Computed values

Crystal & Space group & System & Functional & Cell volume per atom [Å^3/atom] \\
\hline
MoWSi$_4$ & Cmmm, #65 & - & HSE06 & 13 \\
KSeO$_2$H & P2$_1$/m, #11 & - & SevenNet-0 (machine-learned potential) & 18 \\
InB$_4$N$_5$ & I$\bar{4}$m2, #119 & - & SG4 & 7 \\
LiSrCuCl$_5$F & P1, #1 & - & HSE06 & 22 \\
Zr$_3$S$_2$Se$_4$ & P$\bar{3}$m1, #164 & +2% biaxial strain in the (0001) plane & r2SCAN+D3(BJ) & 25 \\
Zr$_3$TaN & Pm$\bar{3}$m, #221 & - & PET-OMAD-S (machine-learned potential) & 18 \\
KTl$_2$TaO$_4$ & Cm, #8 & - & SevenNet-0 (machine-learned potential) & 22 \\
BaCaF2 & R-3m & -0.8% uniaxial strain along [11-20] & r²SCAN & 26 \\
Si3Se4 & C2/m & - & PET-OMAD-S (machine-learned potential) & 20 \\
CdZn$_5$S$_4$Te$_2$ & P3m1, #156 & - & r²SCAN & 23 \\
GaAl$_2$BSb$_4$ & Amm2, #38 & - & WC & 26 \\
PtCu$_2$Al & F$\bar{4}$3m, #216 & - & PBEsol & 13 \\
LaInTe$_2$ & Amm2, #38 & - & PET-OMAD-S (machine-learned potential) & 30 \\
MgAl$_2$B$_6$ & P6/mmm, #191 & - & HSE06 & 9 \\
Lu1 Nb1 S4 & P2/c & - & PBEsol & 20 \\
chalcopyrite ZnSiP$_2$ & I$\bar{4}$2d, #122 & +1.5% biaxial strain in the (001) plane & r²SCAN & 19 \\